r2SCAN run on tetragonal Co4 Mn1 [I4/mmm] finished: largest atomic magnetic moment = 3.40 μ_B, saturation magnetisation μ_0M_s = 2.24 T, magnitude of the spin polarization at the Fermi level = 64 %, energy of the lowest non-ferromagnetic order relative to the ferromagnetic state = 123 meV per magnetic atom
r2SCAN run on orthorhombic B1 Gd6 Si3 [Amm2] finished: largest atomic magnetic moment = 7.45 μ_B, saturation magnetisation μ_0M_s = 2.35 T, magnitude of the spin polarization at the Fermi level = 36 %, energy of the lowest non-ferromagnetic order relative to the ferromagnetic state = 13 meV per magnetic atom
r2SCAN run on orthorhombic B4 Pt1 V4 [Immm] (remark: the magnetic order is undecided) finished: largest atomic magnetic moment = 0.25 μ_B, saturation magnetisation μ_0M_s = 0.00 T, magnitude of the spin polarization at the Fermi level = 0.00 %, energy of the lowest non-ferromagnetic order relative to the ferromagnetic state = -1.2 meV per magnetic atom
r2SCAN run on orthorhombic Ga1 Si1 Y2 [Amm2] finished: largest atomic magnetic moment = 0.11 μ_B, saturation magnetisation μ_0M_s = 0.00 T, magnitude of the spin polarization at the Fermi level = 0.00 %, energy of the lowest non-ferromagnetic order relative to the ferromagnetic state = -13 meV per magnetic atom
r2SCAN run on hexagonal In1 N4 Ti5 [P63/mmc] (remark: the magnetic order is undecided) finished: largest atomic magnetic moment = 0.19 μ_B, saturation magnetisation μ_0M_s = 0.05 T, magnitude of the spin polarization at the Fermi level = 17 %, energy of the lowest non-ferromagnetic order relative to the ferromagnetic state = 1 meV per magnetic atom
r²SCAN+U run on Ba2CuWO6 [C2/m] finished: largest atomic magnetic moment = 0.69 μ_B, saturation magnetisation μ_0M_s = 0.00 T, energy of the lowest non-ferromagnetic order relative to the ferromagnetic state = -11 meV per magnetic atom
r2SCAN run on tetragonal B2 Mn1 Re1 Ta1 [P4/mbm] finished: largest atomic magnetic moment = 2.61 μ_B, saturation magnetisation μ_0M_s = 0.00 T, magnitude of the spin polarization at the Fermi level = 0.00 %, energy of the lowest non-ferromagnetic order relative to the ferromagnetic state = -51 meV per magnetic atom
r2SCAN run on AlB2-type uranium diboride (remark: the magnetic order is undecided) finished: largest atomic magnetic moment = 1.02 μ_B, saturation magnetisation μ_0M_s = 0.42 T, magnitude of the spin polarization at the Fermi level = 20 %, energy of the lowest non-ferromagnetic order relative to the ferromagnetic state = 2 meV per magnetic atom
r2SCAN run on orthorhombic B4 Dy1 Fe1 [Cmmm] (remark: 4f moments left out) finished: largest atomic magnetic moment = 1.63 μ_B, saturation magnetisation μ_0M_s = 0.30 T, magnitude of the spin polarization at the Fermi level = 11 %, energy of the lowest non-ferromagnetic order relative to the ferromagnetic state = 7 meV per magnetic atom
r2SCAN run on GdScN2 [R-3m] (remark: the magnetic order is undecided) finished: largest atomic magnetic moment = 6.90 μ_B, saturation magnetisation μ_0M_s = 1.53 T, energy of the lowest non-ferromagnetic order relative to the ferromagnetic state = 1 meV per magnetic atom
r2SCAN run on cubic Co24 Fe5 [I-43m] finished: largest atomic magnetic moment = 3.14 μ_B, saturation magnetisation μ_0M_s = 2.11 T, magnitude of the spin polarization at the Fermi level = 73 %, energy of the lowest non-ferromagnetic order relative to the ferromagnetic state = 41 meV per magnetic atom
r2SCAN run on monoclinic Cu7 Ge8 Mg1 O24 [P2/m] finished: largest atomic magnetic moment = 0.68 μ_B, saturation magnetisation μ_0M_s = 0.00 T, energy of the lowest non-ferromagnetic order relative to the ferromagnetic state = -27 meV per magnetic atom